Simulation summary

Crystal	Symmetry	Case	Method	Result
intermetallic NiAl12	Im-3, No. 204	(001) surface, 3.7 Å slab	r²SCAN	mean distance to the nearest neighbour 2.634 Å; distance between the film's outermost nuclei 2.783 Å; shortest distance between two atoms 2.559 Å
WVS4 (tungsten vanadium sulfide)	Pmma, No. 51	2D form, 2-layer-thick film	r2SCAN+D3(BJ)	mean distance to the nearest neighbour 2.359 Å; height between the outermost atoms 9.083 Å; mean spacing of the layers 6.056 Å
CaMgF4	-	(001) film, about 8 Å thick (on the ordered crystal's own axes), with Cl for the outermost F	GGA-PBEsol	mean distance to the nearest neighbour 2.064 Å; height between the outermost atoms 8.483 Å; distance from a replaced site to the nearest atom of the rest of the film 2.393 Å
UBiTe (uranium bismuth telluride)	P4/nmm, No. 129	(101) surface, 7.8 Å slab	GGA-PBEsol	mean distance to the nearest neighbour 3.068 Å; distance between the film's outermost nuclei 6.779 Å; shortest distance between two atoms 3.046 Å
TiRhGe (titanium rhodium germanide)	P6_3/mmc, No. 194	(10-10) surface, 11.2 Å slab	r²SCAN	mean distance to the nearest neighbour 2.525 Å; distance between the film's outermost nuclei 10.03 Å; shortest distance between two atoms 2.384 Å
intermetallic BaCaZn	P4/nmm, No. 129	(100) surface, 9.6 Å slab	r²SCAN	mean distance to the nearest neighbour 3.216 Å; distance between the film's outermost nuclei 7.988 Å; shortest distance between two atoms 2.971 Å
CaLaCo4P4 (calcium lanthanum cobalt phosphide)	P4/mmm, No. 123	(101) surface, 7.1 Å slab	r²SCAN	mean distance to the nearest neighbour 2.312 Å; distance between the film's outermost nuclei 6.110 Å; shortest distance between two atoms 2.105 Å
ZnAs2	P43212	(100) surface, 8.0 Å film	HSE	mean distance to the nearest neighbour 2.395 Å; distance between the film's outermost nuclei 7.448 Å; shortest distance between two atoms 2.261 Å
intermetallic Ta8Sn	I4/mmm, No. 139	(100) surface, 4.9 Å slab	r²SCAN	mean distance to the nearest neighbour 2.704 Å; distance between the film's outermost nuclei 2.924 Å; shortest distance between two atoms 2.667 Å
Ni6GeTe2	I4mm, No. 107	(100) surface, 5.5 Å slab	GGA-PBEsol	mean distance to the nearest neighbour 2.404 Å; distance between the film's outermost nuclei 4.543 Å; shortest distance between two atoms 2.289 Å
In2Al3P2As3	C2, No. 5	(100) surface, 9.1 Å slab	HSE	mean distance to the nearest neighbour 2.460 Å; distance between the film's outermost nuclei 8.666 Å; shortest distance between two atoms 2.342 Å
magnesium telluride	R-3m, No. 166	2D form, thickness 1 layer	HSE06+D3	mean distance to the nearest neighbour 2.780 Å; height between the outermost atoms 3.677 Å; lattice constant a 4.615 Å
YRuSb2	P4/nmm	(101) surface, 11.8 Å film	r²SCAN	mean distance to the nearest neighbour 2.759 Å; distance between the film's outermost nuclei 11.37 Å; shortest distance between two atoms 2.531 Å
intermetallic TaPdZn2	P4/mmm, No. 123	(110) surface, 8.1 Å slab	r²SCAN	mean distance to the nearest neighbour 2.629 Å; distance between the film's outermost nuclei 6.254 Å; shortest distance between two atoms 2.593 Å
Ti5PdSb2 (titanium palladium antimonide)	I4/mcm, No. 140	(100) surface, 10.4 Å slab	r²SCAN	mean distance to the nearest neighbour 2.684 Å; distance between the film's outermost nuclei 9.001 Å; shortest distance between two atoms 2.597 Å
magnesium selenite	Pnma, No. 62	(100) surface, 8.8 Å slab	r²SCAN	mean distance to the nearest neighbour 1.795 Å; distance between the film's outermost nuclei 7.904 Å; shortest distance between two atoms 1.710 Å
WTi3Mo2C6	C2/m	(100) surface, 4.6 Å film	r²SCAN	mean distance to the nearest neighbour 2.084 Å; distance between the film's outermost nuclei 3.155 Å; shortest distance between two atoms 2.039 Å
intermetallic TiIr8	I4/mmm, No. 139	(110) surface, 23.0 Å slab	r²SCAN	mean distance to the nearest neighbour 2.681 Å; distance between the film's outermost nuclei 21.00 Å; shortest distance between two atoms 2.617 Å
Cu2Sb2S5	C2/m, No. 12	2D form, thickness 1 layer	r2SCAN+D3(BJ)	mean distance to the nearest neighbour 2.292 Å; height between the outermost atoms 5.662 Å; lattice constant a 3.795 Å; lattice constant b 6.129 Å
intermetallic PdZn5	-	slab model of the (010) surface, thickness ~12 Å, In replacing the outermost Zn atoms	GGA-PBEsol	mean distance to the nearest neighbour 2.748 Å; height between the outermost atoms 12.91 Å; distance from a replaced site to the nearest atom of the rest of the film 2.806 Å
intermetallic BaZn2	Imma, No. 74	(110) surface, 4.2 Å slab	GGA-PBEsol	mean distance to the nearest neighbour 2.737 Å; distance between the film's outermost nuclei 3.025 Å; shortest distance between two atoms 2.506 Å
Tl5F3Br2	C2/m, No. 12	(010) surface, 8.6 Å slab	GGA-PBEsol	mean distance to the nearest neighbour 2.609 Å; distance between the film's outermost nuclei 7.700 Å; shortest distance between two atoms 2.403 Å
TlAsSe3	P2_1, No. 4	(100) surface, 19.1 Å slab	GGA-PBEsol	mean distance to the nearest neighbour 2.519 Å; distance between the film's outermost nuclei 18.06 Å; shortest distance between two atoms 2.319 Å
Sr2CrN3 (strontium chromium nitride)	P-1, No. 2	(001) surface, 12.1 Å slab	HSE	mean distance to the nearest neighbour 2.005 Å; distance between the film's outermost nuclei 10.87 Å; shortest distance between two atoms 1.644 Å